Calculated properties

Formula, Space group, Case, Theory, Remark, Result
intermetallic Cu₂SnBi, P6̄m2, -, N12, -, average DOS within approximately ±0.4 eV of the Fermi level 0.367 states/eV per atom
Ti₂Nb₂Cr₆CoNi, P2/m, -, HSEsol, -, average DOS within approximately ±0.4 eV of the Fermi level 0.803 states/eV per atom
Sb₃Se₃O, P6₃/m, -, MS2, doubtful, average DOS within approximately ±0.4 eV of the Fermi level 0.279 states/eV per atom
MnFe5Pt6, Cmmm, on the lattice of MnFe5Ni6, DFT (r2SCAN), -, average DOS within approximately ±0.4 eV of the Fermi level 0.573 states/eV per atom; degree of spin polarisation around EF -9.12 %; maximum spin magnetic moment on a single atom 3.383 μ_B
silver cobalt manganese selenide AgCo₄MnSe₈, F4̄3m, -, hybrid DFT (HSE06), -, average DOS within approximately ±0.4 eV of the Fermi level 0.191 states/eV per atom; degree of spin polarisation around EF 40.26 %; maximum spin magnetic moment on a single atom 4.295 μ_B
titanium palladium germanide TiPdGe, Pnma, -1.5% equibiaxial strain in (100), DFT-LDA, -, average DOS within approximately ±0.4 eV of the Fermi level 0.421 states/eV per atom; E_strain 6.639 meV per atom; half-trace of the in-plane stress tensor (compression negative) -4.801 GPa
Sn₃As₂Se₆, P3̄1m, in the Sn₃Sb₂Se₆ lattice, hybrid DFT (HSE06), -, average DOS within approximately ±0.4 eV of the Fermi level 0.099 states/eV per atom
ordered Hf₀.₅Zr₀.₅Pt₆In, I4/mmm, +4.5% equibiaxial strain in (110), mBEEF, -, average DOS within approximately ±0.4 eV of the Fermi level 0.470 states/eV per atom
Ti₃MoSi₄C₈, R3m, -, optB88-vdW, -, average DOS within approximately ±0.4 eV of the Fermi level 0.244 states/eV per atom
intermetallic MnPt₁₀, C2/m, -, DFT (PBEsol), -, average DOS within approximately ±0.4 eV of the Fermi level 1.217 states/eV per atom; degree of spin polarisation around EF 14.16 %; maximum spin magnetic moment on a single atom 3.590 μ_B
In₃N₂Sb, P31m, +2% strain applied along the [0001] axis, DFT (r2SCAN), -, average DOS within approximately ±0.4 eV of the Fermi level 0.207 states/eV per atom; E_strain 3.355 meV per atom; longitudinal stress in uniaxial tension (+) or compression (−) 2.468 GPa
intermetallic Sc₃Ni₂Cu, P3̄m1, -1.6% equibiaxial strain in (0001), DFT (PBEsol), -, average DOS within approximately ±0.4 eV of the Fermi level 0.705 states/eV per atom; E_strain 4.692 meV per atom; half-trace of the in-plane stress tensor (compression negative) -3.156 GPa
scandium iron germanide ScFeGe, I4/mmm, non-spin-polarized, AM05, -, average DOS within approximately ±0.4 eV of the Fermi level 0.635 states/eV per atom
TiFeN, P4/nmm, spins 90° spiral, AM05, -, average DOS within approximately ±0.4 eV of the Fermi level 0.766 states/eV per atom; maximum spin magnetic moment on a single atom 1.773 μ_B; energy referenced to the calculation started from parallel spins 124.0 meV per Fe atom
intermetallic IrCu₄Al₇, Cmm2, at 16 gigapascals, DFT (PBEsol), -, average DOS within approximately ±0.4 eV of the Fermi level 0.299 states/eV per atom
iridium rhodium selenide Ir₂RhSe₈, P1̄, -, DFT (r2SCAN), -, average DOS within approximately ±0.4 eV of the Fermi level 0.354 states/eV per atom
C₄H₁₂AgN₂O₆, C2/c, -, rVV10, -, average DOS within approximately ±0.4 eV of the Fermi level 0.109 states/eV per atom
WVSSe2Te, P3m1, -, rev-vdW-DF2, -, average DOS within approximately ±0.4 eV of the Fermi level 0.404 states/eV per atom; degree of spin polarisation around EF -18.42 %; maximum spin magnetic moment on a single atom 0.852 μ_B
intermetallic PtCu₁₅, P6̄m2, -, DFT (r2SCAN), -, average DOS within approximately ±0.4 eV of the Fermi level 0.341 states/eV per atom
CoNiAgAl3, P4mm, -, PBEsol+SOC, -, average DOS within approximately ±0.4 eV of the Fermi level 0.390 states/eV per atom; maximum spin magnetic moment on a single atom 0.477 μ_B; largest magnitude of the atomic orbital moment μL 0.019 μ_B
ordered TiSe₁.₅Te₀.₂₅S₀.₂₅, P1, -, r2SCAN+D3(BJ), -, average DOS within approximately ±0.4 eV of the Fermi level 0.293 states/eV per atom
intermetallic Y₄CoRhPd, P2/m, -, hybrid DFT (HSE06), -, average DOS within approximately ±0.4 eV of the Fermi level 0.424 states/eV per atom
tantalum cobalt silicide TaCo₆Si₅, Cmmm, at 6 gigapascals, DFT (r2SCAN), -, average DOS within approximately ±0.4 eV of the Fermi level 0.627 states/eV per atom
ordered Hf₀.₇₅Zr₀.₂₅PdGe, Cm, +1% strain applied along the [100] axis, hybrid DFT (HSE06), -, average DOS within approximately ±0.4 eV of the Fermi level 0.205 states/eV per atom
intermetallic Hf₄Ta₄MnFe₇, P4̄3m, -, hybrid DFT (HSE06), -, average DOS within approximately ±0.4 eV of the Fermi level 0.355 states/eV per atom; degree of spin polarisation around EF 41.95 %; maximum spin magnetic moment on a single atom 1.742 μ_B
niobium aluminum nitride Nb₃AlN₂, P6₃/mmc, -2% equibiaxial strain in (0001), HISS, -, average DOS within approximately ±0.4 eV of the Fermi level 0.482 states/eV per atom; E_strain 6.105 meV per atom; half-trace of the in-plane stress tensor (compression negative) 0.784 GPa
RuTiTaO6, P42nm, -, DFT (PBEsol), -, average DOS within approximately ±0.4 eV of the Fermi level 0.335 states/eV per atom; degree of spin polarisation around EF -46.74 %; maximum spin magnetic moment on a single atom 0.736 μ_B
PtBr3, P321, -, mBEEF, -, average DOS within approximately ±0.4 eV of the Fermi level 0.442 states/eV per atom
ZrSn3S5Te3, P3m1, at 0.5 GPa, TM, -, average DOS within approximately ±0.4 eV of the Fermi level 0.244 states/eV per atom
hafnium vanadium tin sulfide HfVSn₂S₈, P3m1, "(0001) biaxial strain, ε∥ = +1%, ε⊥ = 0", DFT-LDA, -, average DOS within approximately ±0.4 eV of the Fermi level 0.267 states/eV per atom; degree of spin polarisation around EF 73.68 %; maximum spin magnetic moment on a single atom 1.129 μ_B
BiPTe, Pnma, -, TPSS, -, average DOS within approximately ±0.4 eV of the Fermi level 0.195 states/eV per atom
zirconium vanadium tin selenide ZrV₂SnSe₈, P3̄m1, "AFM, alternating (0001) planes", r2SCAN+D3(BJ), -, average DOS within approximately ±0.4 eV of the Fermi level 0.431 states/eV per atom; maximum spin magnetic moment on a single atom 1.501 μ_B; energy difference E − EFM (reference initialized as FM) -0.62 meV per V atom